First-principles data

At the harmonic transition-state theory on RPBE//rev-vdW-DF2 level, TiBr* → Ti* + Br* on Al-terminated Al3Ti(110) with 5.7 Al(CH3)/nm² precoverage (in-plane cell area 1.4 nm²) (remark: the layer rearranges into a lower form than its reference; the layer has a lower arrangement that the search missed; the barrier may be too high, as the path starts above the reactants' lowest state; the saddle has no imaginary mode on a rigid slab; counts from the reactant's rearranged layer; the top may be too high, as its layer is in a higher form than the reactant's; the search may have missed a lower arrangement of the layer) shows a log10 of the forward rate constant in s⁻¹ (200 °C) of -5.4, a log10 of the forward rate constant in s⁻¹ (300 °C) of -2.3 and a log10 of the forward rate constant in s⁻¹ (400 °C) of -0.1.

According to harmonic transition-state theory on r²SCAN+rVV10//rev-vdW-DF2, surface Al(C2H5)3 splitting into Al(C2H5)2 and C2H5, all adsorbed, on Al/Rh-terminated RhAl(110) precovered with 3.0 CH2CHCH2 per nm² (in-plane cell area 1.01 nm²) (remark: the same calculation in rev-vdW-DF2 missed its lab check on clean surfaces' barriers; it may split as it lands; the barrier may be too high, as the path starts above the reactants' lowest state; no saddle was found on the path; may be too fast, as any rise to the separated fragments isn't counted) has a log10 of the forward rate constant in s⁻¹ (200 °C) of 9.1, a log10 of the forward rate constant in s⁻¹ (300 °C) of 9.7 and a log10 of the forward rate constant in s⁻¹ (400 °C) of 10.1.

At the harmonic transition-state theory on RPBE//rev-vdW-DF2 level, the reaction Cu(C2H5)* → Cu(C2H4)* + H* on Al/Cu-terminated θ-CuAl2(101) shows a log10 of the forward rate constant in s⁻¹ (200 °C) of 2.6, a log10 of the forward rate constant in s⁻¹ (300 °C) of 4.5, a log10 of the forward rate constant in s⁻¹ (400 °C) of 5.8 and a log10 of the backward rate constant in s⁻¹ (300 °C, per site at unit coverages) of 6.3.

At the harmonic transition-state theory on rev-vdW-DF2 level, the reaction Ir(cod)(Cp)* → Ir(cyclo[CCH2CH2CHCHCH2CH2CH])(Cp)* + H* on Ir(111) precovered with 1.2 (Cp) per nm² (1.61 nm² cell, cod: 1,5-cyclooctadiene) (remark: this method missed its lab check on clean surfaces' barriers; may be too fast, as any rise to the separated fragments isn't counted) shows a log10 of the forward rate constant in s⁻¹ (200 °C) of 7.0, a log10 of the forward rate constant in s⁻¹ (300 °C) of 8.0 and a log10 of the forward rate constant in s⁻¹ (400 °C) of 8.8.

According to harmonic transition-state theory on optB88-vdW//rev-vdW-DF2, the reaction NiCl2* → NiCl* + Cl* on Ni-terminated δ-Ni2Si(100) (axes b < a < c) precovered with 5.7 Cl per nm² (1.05 nm² cell) (remark: the same calculation in rev-vdW-DF2 missed its lab check on clean surfaces' barriers; an adsorbed state may be short-lived; it may split as it lands; the saddle has no imaginary mode on a rigid slab) has a log10 of the forward rate constant in s⁻¹ (200 °C) of 5.3, a log10 of the forward rate constant in s⁻¹ (300 °C) of 6.6 and a log10 of the forward rate constant in s⁻¹ (400 °C) of 7.4.

At the harmonic transition-state theory on r²SCAN+rVV10//rev-vdW-DF2 level, the reaction Mo(cyclo[CCHCHCHCHCH])(C6H6)* → Mo(C6H6)* + cyclo[CCHCHCHCHCH]* on Mo(110) (remark: the same calculation in rev-vdW-DF2 missed its lab check on barriers; an adsorbate's ring lies on the surface, and has nearly left its metal; the saddle has no imaginary mode on a rigid slab) shows a log10 of the forward rate constant in s⁻¹ (200 °C) of 1.8, a log10 of the forward rate constant in s⁻¹ (300 °C) of 3.8, a log10 of the forward rate constant in s⁻¹ (400 °C) of 5.2 and a log10 of the backward rate constant in s⁻¹ (300 °C, per site at unit coverages) of 6.7.

At the harmonic transition-state theory on rev-vdW-DF2 level, NH2* → NH* + H* on Rh(211) at a NH precoverage of 9.4 nm⁻² (in-plane cell area 1.07 nm²) (remark: this method missed its lab check on clean surfaces' barriers) shows a log10 of the forward rate constant in s⁻¹ (200 °C) of -3.4, a log10 of the forward rate constant in s⁻¹ (300 °C) of -0.5, a log10 of the forward rate constant in s⁻¹ (400 °C) of 1.5 and a log10 of the backward rate constant in s⁻¹ (300 °C, per site at unit coverages) of 5.5.

At the harmonic transition-state theory on RPBE//rev-vdW-DF2 level, the reaction Ru(Me-amd)2(CO)2* → Ru(CH3NC(CH3)NCH2)(Me-amd)(CO)2* + H* on Ru(0001) precovered with 7.5 O per nm² (1.59 nm² cell, Me-amd: N,N'-dimethylacetamidinate) (remark: may be too fast, as any rise to the separated fragments isn't counted; the reactant is unbound in this method, so this means little) shows a log10 of the forward rate constant in s⁻¹ (200 °C) of 8.4, a log10 of the forward rate constant in s⁻¹ (300 °C) of 9.2 and a log10 of the forward rate constant in s⁻¹ (400 °C) of 9.7.

According to harmonic transition-state theory on rev-vdW-DF2, dissociation of adsorbed cyclo[CH2CH2CH2CH2CHCH] into adsorbed cyclo[CH2CH2CH2CHCHCH] and adsorbed H on the Si/Ti-terminated C54-TiSi2(131) slab (axis convention a < b < c) (remark: this method missed its lab check on barriers) has a log10 of the forward rate constant in s⁻¹ (200 °C) of 10.4, a log10 of the forward rate constant in s⁻¹ (300 °C) of 10.9, a log10 of the forward rate constant in s⁻¹ (400 °C) of 11.3, a log10 of the backward rate constant in s⁻¹ (300 °C, per site at unit coverages) of 9.9 and a log10 of the reaction probability per collision from the gas (300 °C) of 0.0.

According to harmonic transition-state theory on rev-vdW-DF2, the dissociation step SiH3CH3(a) → CH3(a) + SiH3(a) on the Si-terminated CoSi2(111) slab with extra Si preadsorbed at an areal density of 16.1 nm⁻² (in-plane cell area 1.12 nm²) (remark: this method missed its lab check on clean surfaces' barriers) has a log10 of the forward rate constant in s⁻¹ (200 °C) of -4.5, a log10 of the forward rate constant in s⁻¹ (300 °C) of -1.8, a log10 of the forward rate constant in s⁻¹ (400 °C) of 0.1, a log10 of the backward rate constant in s⁻¹ (300 °C, per site at unit coverages) of -10.1 and a log10 of the reaction probability per collision from the gas (300 °C) of -14.4.

At the harmonic transition-state theory on optB88-vdW//rev-vdW-DF2 level, fluorine transfer from adsorbed SiHF3 to the Si-terminated HfSi(210) surface (b < c < a setting) to form adsorbed SiHF2 (remark: the same calculation in rev-vdW-DF2 missed its lab check on barriers) shows a log10 of the forward rate constant in s⁻¹ (200 °C) of 10.8, a log10 of the forward rate constant in s⁻¹ (300 °C) of 11.1, a log10 of the forward rate constant in s⁻¹ (400 °C) of 11.4, a log10 of the backward rate constant in s⁻¹ (300 °C, per site at unit coverages) of 8.2 and a log10 of the reaction probability per collision from the gas (300 °C) of 0.0.

According to harmonic transition-state theory on rev-vdW-DF2, the reaction SiH3CH3* → CH3* + SiH3* on Ru/Si-terminated CsCl-type RuSi(110) precovered with 8.2 CH3 per nm² (in-plane cell area 0.97 nm²) (remark: this method missed its lab check on clean surfaces' barriers; the surface itself rearranges; the layer rearranges into a higher form than its reference, and a lower one may exist; the saddle has no imaginary mode on a rigid slab; the saddle is mainly another motion than the bond's breaking) has a log10 of the forward rate constant in s⁻¹ (200 °C) of -11.2, a log10 of the forward rate constant in s⁻¹ (300 °C) of -7.1, a log10 of the forward rate constant in s⁻¹ (400 °C) of -4.3 and a log10 of the backward rate constant in s⁻¹ (300 °C, per site at unit coverages) of 4.3.

According to harmonic transition-state theory on r²SCAN+rVV10//rev-vdW-DF2, the reaction CHCHNH2* → CHCHNH* + H* on Al-terminated NiAl(100) (remark: the same calculation in rev-vdW-DF2 missed its lab check on barriers) has a log10 of the forward rate constant in s⁻¹ (200 °C) of 1.3, a log10 of the forward rate constant in s⁻¹ (300 °C) of 3.5, a log10 of the forward rate constant in s⁻¹ (400 °C) of 5.1 and a log10 of the backward rate constant in s⁻¹ (300 °C, per site at unit coverages) of -2.4.

According to harmonic transition-state theory on RPBE//rev-vdW-DF2, the reaction Ni(tmeda)Cl2* → NiCl2* + tmeda* on Ni(111) (tmeda: tetramethylethylenediamine) (remark: may be bound too weakly, as this method favours another spin; the barrier may be far too high, as the path may not begin at the reactant's lowest pose; it probably has a faster way to split; only an estimate, as no saddle converged) has a log10 of the forward rate constant in s⁻¹ (200 °C) of 7.5, a log10 of the forward rate constant in s⁻¹ (300 °C) of 8.5, a log10 of the forward rate constant in s⁻¹ (400 °C) of 9.2, a log10 of the backward rate constant in s⁻¹ (300 °C, per site at unit coverages) of 9.7 and a log10 of the reaction probability per collision from the gas (300 °C) of -6.9.

According to harmonic transition-state theory on RPBE//rev-vdW-DF2, the reaction AlH(acac)* → Al(acac)* + H* on Al/Ru-terminated RuAl(110) (acac: acetylacetonate) has a log10 of the forward rate constant in s⁻¹ (200 °C) of 11.4, a log10 of the forward rate constant in s⁻¹ (300 °C) of 11.8 and a log10 of the forward rate constant in s⁻¹ (400 °C) of 12.1.

According to harmonic transition-state theory on rev-vdW-DF2, the reaction cyclo[C(CHCH2)CHCHCHCH]* → cyclo[C(CHCH)CHCHCHCH]* + H* on Al-terminated Ni2Al3(10-11) (remark: this method missed its lab check on barriers) has a log10 of the forward rate constant in s⁻¹ (200 °C) of -4.0, a log10 of the forward rate constant in s⁻¹ (300 °C) of -1.0, a log10 of the forward rate constant in s⁻¹ (400 °C) of 1.2 and a log10 of the backward rate constant in s⁻¹ (300 °C, per site at unit coverages) of 0.7.

According to harmonic transition-state theory on rev-vdW-DF2, the reaction Al(CH3CH(CH2)CH3)2(iPr-amd)* → Al(CH3CH(CH2)CH3)(iPr-amd)* + CH3CH(CH2)CH3* on Al/Cu-terminated η2-CuAl(001) (axes b < c < a) (iPr-amd: N,N'-diisopropylacetamidinate) (remark: this method missed its lab check on barriers) has a log10 of the forward rate constant in s⁻¹ (200 °C) of 10.8, a log10 of the forward rate constant in s⁻¹ (300 °C) of 11.4, a log10 of the forward rate constant in s⁻¹ (400 °C) of 11.7, a log10 of the backward rate constant in s⁻¹ (300 °C, per site at unit coverages) of 1.0 and a log10 of the reaction probability per collision from the gas (300 °C) of 0.0.

According to harmonic transition-state theory on optB88-vdW//rev-vdW-DF2, loss of CH3 from adsorbed Si(CH3)3(N(C(CH3)(NCH3))(CH3)), giving adsorbed Si(CH3)2(N(C(CH3)(NCH3))(CH3)) and adsorbed CH3 on Co(0001) (remark: the same calculation in rev-vdW-DF2 missed its lab check on barriers) has a log10 of the forward rate constant in s⁻¹ (200 °C) of 2.6, a log10 of the forward rate constant in s⁻¹ (300 °C) of 4.3, a log10 of the forward rate constant in s⁻¹ (400 °C) of 5.4, a log10 of the backward rate constant in s⁻¹ (300 °C, per site at unit coverages) of -2.1 and a log10 of the reaction probability per collision from the gas (300 °C) of -4.6.

According to harmonic transition-state theory on optB88-vdW//rev-vdW-DF2, *Co(CO)3(NO) → *Co(CO)2(NO) + *CO on CoSi(100) (Co/Si-terminated, Si precoverage 13.7 nm⁻²) (in-plane cell area 1.17 nm²) (remark: the same calculation in rev-vdW-DF2 missed its lab check on clean surfaces' barriers; an adsorbed state may be short-lived; may be too fast, as any rise to the separated fragments isn't counted) has a log10 of the forward rate constant in s⁻¹ (200 °C) of 8.7, a log10 of the forward rate constant in s⁻¹ (300 °C) of 9.6 and a log10 of the forward rate constant in s⁻¹ (400 °C) of 10.2.

According to harmonic transition-state theory on r²SCAN+rVV10//rev-vdW-DF2, the reaction [CH3][N]1[SiH2]2[N]([CH3])[C]12[CH3]* → cyclo[C(CH3)(NCH3)N(CH3)SiH2]* on Ni/Si-terminated NiSi(010) (axes b < a < c) (remark: the same calculation in rev-vdW-DF2 missed its lab check on barriers; a bond is so stretched that an adsorbate may be little more than its pieces; further bonds break past the saddle) has a log10 of the forward rate constant in s⁻¹ (200 °C) of 6.6, a log10 of the forward rate constant in s⁻¹ (300 °C) of 7.9 and a log10 of the forward rate constant in s⁻¹ (400 °C) of 8.8.

According to harmonic transition-state theory on rev-vdW-DF2, dissociation of adsorbed Ni(CO) into adsorbed Ni and adsorbed CO on Si-terminated NiSi2(111) precovered with 10.4 Si atoms/nm² (in-plane cell area 1.15 nm²) (remark: this method missed its lab check on clean surfaces' barriers; the surface itself rearranges) has a log10 of the forward rate constant in s⁻¹ (200 °C) of -2.0, a log10 of the forward rate constant in s⁻¹ (300 °C) of 0.5, a log10 of the forward rate constant in s⁻¹ (400 °C) of 2.3 and a log10 of the backward rate constant in s⁻¹ (300 °C, per site at unit coverages) of 9.9.

At the harmonic transition-state theory on optB88-vdW//rev-vdW-DF2 level, the reaction Si3H8* → SiH3SiH2* + SiH3* on Si-terminated IrSi(011) (axes b < a < c) precovered with 5.1 F per nm² (in-plane cell area 1.57 nm²) (remark: the same calculation in rev-vdW-DF2 missed its lab check on clean surfaces' barriers; an adsorbed state may be short-lived; it may split as it lands; the surface itself rearranges; only an estimate, as no saddle converged; further bonds break past the saddle) shows a log10 of the forward rate constant in s⁻¹ (200 °C) of 6.2, a log10 of the forward rate constant in s⁻¹ (300 °C) of 7.1 and a log10 of the forward rate constant in s⁻¹ (400 °C) of 7.8.

At the harmonic transition-state theory on RPBE//rev-vdW-DF2 level, *CH3CHOH → *CH2CHOH + *H over Pt(111) shows a log10 of the forward rate constant in s⁻¹ (200 °C) of 3.7, a log10 of the forward rate constant in s⁻¹ (300 °C) of 5.2, a log10 of the forward rate constant in s⁻¹ (400 °C) of 6.3 and a log10 of the backward rate constant in s⁻¹ (300 °C, per site at unit coverages) of 5.0.

According to harmonic transition-state theory on optB88-vdW//rev-vdW-DF2, the reaction Si3H8* + F* → SiH3SiH2SiH2* + HF* on the Si/Ti-terminated Ti5Si3(0001) surface (remark: the same calculation in rev-vdW-DF2 missed its lab check on barriers; the program warned about an electronic state; a much lower path may exist; only an estimate, as no saddle converged) has a log10 of the forward rate constant in s⁻¹ (200 °C, per site at unit coverages) of -12.6, a log10 of the forward rate constant in s⁻¹ (300 °C, per site at unit coverages) of -8.2 and a log10 of the forward rate constant in s⁻¹ (400 °C, per site at unit coverages) of -5.0.

At the harmonic transition-state theory on rev-vdW-DF2 level, the Hf(HBr)(NH2)Br3* fragmentation step giving Hf(NH2)Br3* + HBr* on a HfN(100) slab with an Hf/N mixed termination (remark: this method missed its lab check on barriers; freeing the products takes more than this barrier; a reactant or product has no intact minimum) shows a log10 of the forward rate constant in s⁻¹ (200 °C) of 10.4, a log10 of the forward rate constant in s⁻¹ (300 °C) of 10.7 and a log10 of the forward rate constant in s⁻¹ (400 °C) of 10.9.

At the harmonic transition-state theory on rev-vdW-DF2 level, the elementary step SiCl2* → SiCl* + Cl* on the Cl-precovered (4.4 per nm²) Si-terminated Mo3Si(110) surface (in-plane cell area 1.35 nm²) (remark: this method missed its lab check on clean surfaces' barriers) shows a log10 of the forward rate constant in s⁻¹ (200 °C) of 7.9, a log10 of the forward rate constant in s⁻¹ (300 °C) of 8.8, a log10 of the forward rate constant in s⁻¹ (400 °C) of 9.4 and a log10 of the backward rate constant in s⁻¹ (300 °C, per site at unit coverages) of 7.7.